HISS gives In on the Ga site in GaRh2LaGe (I4mm) (sublattice concentration 1/5) an electronic density of states near the Fermi level (within about 0.4 eV) of 0.354 states/eV per atom.
DFT (r2SCAN) predicts that Cd substituting for Pd (site 1 of 2) in NbWPd2Si2 (P21/m) (1 in 8) has an electronic density of states near the Fermi level (within about 0.4 eV) of 0.426 states/eV per atom.
DFT (r2SCAN) gives W4MoAl2 (R-3m) an electronic density of states near the Fermi level (within about 0.4 eV) of 0.666 states/eV per atom and a formation energy referenced to the R-3m phases of Al2W5 and Al2Mo5 of -27.45 meV atom⁻¹.
DFT (r2SCAN) predicts that InRh2Nb2 (I4/mmm) (remark: doubtful: the average over energy may be far from the value at the Fermi level itself, and can even change the other way) has an electronic density of states near the Fermi level (within about 0.4 eV) of 0.782 states/eV per atom.
DFT (PBEsol) predicts that Ge substituting for Al (next to 12 Al) in CuAl4 (I4/mmm) (1 in 20) has an electronic density of states near the Fermi level (within about 0.4 eV) of 0.333 states/eV per atom.
DFT (PBEsol) predicts that Ir on the Pt site in AuPd6Pt (P4/mmm) (sublattice concentration 1/4) has an electronic density of states near the Fermi level (within about 0.4 eV) of 1.522 states/eV per atom.
SOGGA gives a neutral Pd-site vacancy in Pd3Mg4 (R-3) (supercell of 28 atoms) (remark: doubtful) an electronic density of states near the Fermi level (within about 0.4 eV) of 0.389 states/eV per atom.
DFT-LDA predicts that Au2Pd6Zr (C2/m) has an electronic density of states near the Fermi level (within about 0.4 eV) of 0.586 states/eV per atom.
MVS gives Zn substituting for Cu in TiCu3 (P63/mmc) (1 in 18) an electronic density of states near the Fermi level (within about 0.4 eV) of 0.843 states/eV per atom.
DFT-LDA predicts that Mo2WVSe5Te3 (Pm) has an electronic density of states near the Fermi level (within about 0.4 eV) of 0.413 states/eV per atom.
hybrid DFT (HSE06) predicts that Ta4AlB10 (P6/mmm) has an electronic density of states near the Fermi level (within about 0.4 eV) of 0.211 states/eV per atom.
DFT (PBEsol) predicts that Al on the Ga site (8-fold site) in Ga3AgAu4Ca2 (P-4m2) (8.33% Al doping) has an electronic density of states near the Fermi level (within about 0.4 eV) of 0.418 states/eV per atom.
hybrid DFT (HSE06) gives Al substituting for Fe in L12 FePd3 (Pm-3m) (25% Al) an electronic density of states near the Fermi level (within about 0.4 eV) of 0.428 states/eV per atom, a spin polarization near EF of -35.15 %, a net magnetic moment of the simulation cell (spin only) of 13.89 Bohr magnetons and a maximum local spin moment of 3.846 Bohr magnetons.
DFT (r2SCAN) predicts that neutral H at an interstitial site in InY3O (P63/mmc) (supercell of 30 atoms) has an electronic density of states near the Fermi level (within about 0.4 eV) of 0.721 states/eV per atom.
DFT (r2SCAN) gives W substituting for Co (12-fold site) in Co2Al5 (P63/mmc) (1 in 8) an electronic density of states near the Fermi level (within about 0.4 eV) of 0.359 states/eV per atom.
DFT (PBEsol) predicts that a neutral Al-site vacancy (next to 5 Al, 1 Cu and 4 Pt) in Al3CuPt2 (P-4m2) (supercell of 24 atoms) has an electronic density of states near the Fermi level (within about 0.4 eV) of 0.392 states/eV per atom.
SOGGA gives neutral Zr on the Sn site (site 1 of 4) in Sn5AlMn6Zr (P-6m2) (supercell of 39 atoms) an electronic density of states near the Fermi level (within about 0.4 eV) of 0.688 states/eV per atom, a spin polarization near EF of -3.35 % and a maximum local spin moment of 2.231 Bohr magnetons.
SG4 predicts that a neutral Sr interstitial in SrMg2Sn2 (P4/nmm) (30-atom cell) has an electronic density of states near the Fermi level (within about 0.4 eV) of 0.230 states/eV per atom.
DFT (r2SCAN) predicts that Cu5Ni2Pt (Pbam) has an electronic density of states near the Fermi level (within about 0.4 eV) of 0.747 states/eV per atom.
DFT (PBEsol) predicts that Ru substituting for Co in a sheet of CoO2 (1 in 12) (remark: doubtful) has an electronic density of states near the Fermi level (within about 0.4 eV) of 0.774 states/eV per atom, a spin polarization near EF of -48.67 %, a net magnetic moment of the simulation cell (spin only) of 6.944 Bohr magnetons and a maximum local spin moment of 1.201 Bohr magnetons.
r2SCAN+SOC predicts that Al3Rh2Nb (P4/mmm) has an electronic density of states near the Fermi level (within about 0.4 eV) of 0.353 states/eV per atom.
MS-B86bl predicts that W3NbSi8 (P4/mmm) has an electronic density of states near the Fermi level (within about 0.4 eV) of 0.195 states/eV per atom.
hybrid DFT (HSE06) predicts that a neutral Ge vacancy in Rh2Ga2Ge (P-3m1) (30-atom cell) has an electronic density of states near the Fermi level (within about 0.4 eV) of 0.422 states/eV per atom.
DFT (PBEsol) gives I on the Te site in InAgSeTe (R3m) (sublattice concentration 1/7) an electronic density of states near the Fermi level (within about 0.4 eV) of 0.242 states/eV per atom.
hybrid DFT (HSE06) gives neutral Hf on the Sc site in Hf3Sc2YN6 (C2/m) (supercell of 36 atoms) (remark: doubtful) an electronic density of states near the Fermi level (within about 0.4 eV) of 0.176 states/eV per atom.
r2SCAN+D3(BJ) gives Zr3TiSeTe7 (P3m1) (remark: doubtful: the k-mesh, or the interpolation on it, may be too coarse) an electronic density of states near the Fermi level (within about 0.4 eV) of 0.372 states/eV per atom.
SOGGA11 gives CaF2-type NiSi2 an electronic density of states near the Fermi level (within about 0.4 eV) of 0.379 states/eV per atom.
HISS gives neutral O at an interstitial site in Bi2Sc2Rb2Se (I4/mmm) (supercell of 35 atoms) an electronic density of states near the Fermi level (within about 0.4 eV) of 0.053 states/eV per atom.
DFT (r2SCAN) gives NiCo3 (P63/mmc) an electronic density of states near the Fermi level (within about 0.4 eV) of 0.691 states/eV per atom, a spin polarization near EF of -61.99 % and a maximum local spin moment of 1.897 Bohr magnetons.
hybrid DFT (HSE06) predicts that neutral Co on the Ir site in CoIrW2 (P4/mmm) (supercell of 32 atoms) has an electronic density of states near the Fermi level (within about 0.4 eV) of 0.379 states/eV per atom.
hybrid DFT (HSE06) predicts that Au on the Pt site in PdPt2Si4 (R-3m) (sublattice concentration 1/8) has an electronic density of states near the Fermi level (within about 0.4 eV) of 0.247 states/eV per atom.
optB88-vdW predicts that As on the Mn site (5-fold site) in eta-Mn3N2 (sublattice concentration 1/24) has an electronic density of states near the Fermi level (within about 0.4 eV) of 0.551 states/eV per atom, a spin polarization near EF of 7.01 %, a net magnetic moment of the simulation cell (spin only) of 3.049 Bohr magnetons and a maximum local spin moment of 3.243 Bohr magnetons.